DFT results

With r²SCAN-L, we obtain for Cu3Ni in I4/mmm (on the lattice of Cu3Al) a magnetic moment of 0.00 μB per atom. Calculations on As2BaMn2O in P4/mmm, tetragonal with AM05 yield a magnetic moment of 1.07 μB per atom. Calculations on CoNiPdPt in Imma, orthorhombic with LDA (VWN) yield a magnetic moment of 0.86 μB per atom. With BEEF-vdW, we obtain for Fe6GeZn in P4/mmm, tetragonal a magnetic moment of 1.76 μB per atom. Calculations on Cs2NaFeCl6 double perovskite in Fm-3m (+2.25% shear strain between [001] and [110]) with revTPSS yield a magnetic moment of 0.50 μB per atom. Calculations on Gd3GaO in Pm-3m (-3.6% uniaxial strain along [001]) with DFT (r2SCAN) (remark: not the ground state) yield a magnetic moment of 4.44 μB per atom. Calculations on BaCaFeO5Sr in Imm2, orthorhombic (at 4 GPa) with hybrid DFT (HSE06) yield a magnetic moment of 0.31 μB per atom. With DFT-PBEsol, we obtain for Cu2Sb-type MnAlGe in P4/nmm (+2% uniaxial strain along [001], other dimensions held) a magnetic moment of 0.63 μB per atom. In the lab, unstrained MnAlGe (Cu2Sb type, P4/nmm) shows a saturation moment per atom of 0.567 μB.